- SiMe3Cl adsorbed on amorphous SiO2 with 4.1 OH per nm², coverage 0.69 per nm², intact: ωB97M-V//r2SCAN+rVV10 (remark: the same calculation in r2SCAN+rVV10 missed its lab check; one small patch, and a learned potential made the glass; the surface is metastable, as it has a lower form) adsorption energy (negative if bound) -0.88 eV